[RPBE//rev-vdW-DF2] reaction MoH2(Cp)* → MoH2* + (Cp)* on Mo(321) (remark: the barrier may be far too high, as the path may not begin at the reactant's lowest pose; DFT didn't follow the whole path): forward barrier Ea,fwd, referenced to the adsorbed reactant = 1.20 eV
[PBEsol] α-Al2O3 in R-3c, Si_{i} center, at the global minimum of its migration energy profile (remark: not checked against measurements): relaxation volume ΔV_rel of the 0 charge state = 28.0 Å3
[PBEsol + Boltzmann transport with a constant relaxation time] Nb3AsTe3 in P63/m, r2SCAN structure (remark: the same calculation in r2SCAN missed its lab check on Hall coefficients for a constant mean free path; so anisotropic that a polycrystal's value can lie far from the mean): initial slope dρ_H/dB of the ordinary Hall resistivity for B ∥ a at 295 K (negative if electron-like) = -27.0 ×10⁻¹⁰ m³/C, ordinary Hall coefficient R0 in the low-field limit (T = 295 K, H ∥ c, negative for electrons) = -20.0 ×10⁻¹⁰ m³/C, directionally averaged low-field Hall coefficient R0 at T = 295 K = -24.7 ×10⁻¹⁰ m³/C
[LDA] Ti-doped polar orthorhombic HfO2 (Pca2₁) with Ti on 6.25% of cation sites, (111) epitaxial film, 0% biaxial strain, alloy modeled by one Hf30Ti2O64 SQS (remark: not checked against measurements): unit-cell parameter a = 5.172 Å, b = 4.956 Å, c-axis length = 4.979 Å
[HSE06] rutile TiO2 in P42/mnm, Cu on Ti's site, charge -1, spin 1, about D2h symmetry, nucleus: Ti with 6 O at 1.92 to 2.04 Å, 3.52 Å from the atom with the most spin, mean of 4 alike (remark: hardly checked against measurements for such a metal): isotropic HFCC of titanium-47 = -0.71 MHz, ⁴⁷Ti anisotropic hyperfine coupling b (A∥ = a + 2b) = -0.21 MHz
[HSE06 + Boltzmann transport with a constant mean free path] tetragonal Pd5CdAs in P4/mmm, r2SCAN lattice parameters and atomic positions (remark: not checked against measurements): transverse orbital magnetoresistance ratio averaged over three axes for field times mean free path of 100 T nm = 1.4 %, transverse orbital magnetoresistance ratio averaged over three axes for field times mean free path of 1000 T nm = 38 %, longitudinal orbital MR ratio [ρ(B) − ρ(0)]/ρ(0) at Bℓ = 100 T nm, three-axis mean = 0.48 %, longitudinal orbital MR ratio [ρ(B) − ρ(0)]/ρ(0) at Bℓ = 1000 T nm, three-axis mean = 9.9 %
[B2GP-PLYP-D3(BJ)//ωB97X-D3(BJ)] gas-phase dissociative ionization e⁻ + NbO(OMe) → Nb(OMe) + O⁺ + 2 e⁻ (remark: not checked against measurements): thermochemical threshold at 0 K = 21.39 eV
[LAK on r²SCAN geometries] amorphous In-Ga-Zn oxide (In:Ga:Zn = 3:1:2), Zn atom (bonded to 5 O at 1.99 to 2.12 Å), defect-free, quenched sample 6 (remark: such values missed their lab check; a learned potential made the glass): ⁶⁷Zn C_Q = 14.2 MHz